Within mBEEF, V2Se3 (space group No. 167) is found to have an average volume per atom of 18 Å³/atom. NaNbO2 (space group No. 187) was studied in MACE-MPA-0 (machine-learned potential), where its ΔH_f equals -2.2 eV per atom. Within LDA+U+SOC, ScRhIn5 (space group No. 123) is found to have an average DOS within approximately ±0.2 eV of the Fermi level of 0.332 states/eV per atom. Within r2SCAN, Cd3Mg3Se2Te4 (space group Cm) is found to have a calculated electronic band gap of 1.9 eV. In2Al4PSb5 (space group No. 8) was studied in r2SCAN, where its hole effective mass (harmonic mean over directions) equals 0.167 m₀. Pt5S (space group No. 12) was studied in PBEsol, where its calculated density equals 18.21 g/cc, its average nearest-neighbor distance ⟨d_NN⟩ equals 2.415 angstrom, its unit-cell edge length a equals 9.283 angstrom, its lattice constant b equals 3.424 angstrom, its unit cell dimension c equals 6.962 angstrom and its cell angle beta (conventional cell) equals 123.9 degrees. Ta5Au7 (space group No. 12) (lattice fixed to that of V5Au7) was studied in PBEsol+SOC, where its calculated electronic band gap equals 0.0 eV. Within r2SCAN, Ba3Ti2O7 (space group No. 44) ((010) in-plane biaxial strain of -2%) is found to have an electron effective mass of 0.66 m₀. Within rVV10, OsO2F4 (space group No. 169) is found to have an electron effective mass of 3.47 m₀. Within r2SCAN, Mo2O3 (space group No. 167) is found to have an average DOS within approximately ±0.2 eV of the Fermi level of 0.141 states/eV per atom. Within mTASK, Pb2P2O7 (space group No. 12) is found to have a hole effective mass (harmonic mean over directions) of 0.806 m₀ and a median of the optical transition energies of 10.87 eV. Within PBEsol, Eu2AuGe (space group No. 225) is found to have a unit-cell edge length a of 7.287 angstrom, a calculated density of 9.847 g/cc, an average nearest-neighbor distance ⟨d_NN⟩ of 3.155 angstrom, a minimum first-shell distance around Eu of 3.155 angstrom and a maximum first-shell bond length around europium of 3.155 angstrom. Within PBEsol, CoMn3 (space group No. 129) (remark: doubtful) is found to have a net magnetic moment μ of 0.0 Bohr magnetons per atom. Within HSE06, MgB2O4 (space group No. 87) is found to have an electron effective mass of 0.63 m₀. Ti2FeIr2CuGa2 (space group No. 23) was studied in PET-OMat-S (machine-learned potential), where its average volume per atom equals 14 Å³/atom. Within r2SCAN, ordered Rb2Al2.5In0.5 (space group No. 44) ((001) in-plane biaxial strain of -1%) is found to have a strain energy E_s of 1.270 meV/atom and a mean in-plane stress σ_∥ (positive = tensile) of -0.611 GPa. Within PBEsol, FePd4Pt4 (space group No. 12) (lattice fixed to that of FePd4Ni4) is found to have a net magnetic moment μ of 0.5 Bohr magnetons per atom. Nb6Mo5Co (space group No. 71) was studied in PET-OMat-S (machine-learned potential), where its lowest ω_opt(Γ) (< 0 if imaginary) equals 125.2 cm-1. Within r2SCAN, Hf2CrNi (space group No. 123) (lattice fixed to that of Hf2CrPt) is found to have an elastic stiffness c12 of 65.30 GPa, an elastic stiffness c13 of 90.31 GPa, an elastic stiffness c33 of 127.8 GPa, an elastic stiffness c44 of 52.30 GPa, a max. atomic spin moment m_s of 2.123 Bohr magnetons and a Hill-averaged Poisson ratio of 0.328. Within SevenNet-l3i5 (machine-learned potential), KGdRu2O6 (space group No. 123) is found to have a lowest ω_opt(Γ) (< 0 if imaginary) of -83.72 cm-1. AsSeF (space group No. 4) was studied in rVV10, where its Se-site bond length averaged over the 2 nearest neighbours equals 2.480 angstrom. HfZr2TiO8 (space group No. 21) (ε_biax = +3% in the (010) plane, all other strains zero) was studied in evGW@r2SCAN, where its calculated electronic band gap equals 5.6 eV. Within r2SCAN, RhAg3Cu4 (space group P2/m) (+1.6% biaxial strain in the (001) plane) is found to have a calculated electronic band gap of 0.0 eV. Hf2Ge (space group No. 140) ((110) in-plane biaxial strain of -1.6%) was studied in HSE06, where its average DOS within approximately ±0.2 eV of the Fermi level equals 0.328 states/eV per atom and its mean in-plane stress σ_∥ (positive = tensile) equals -4.986 GPa.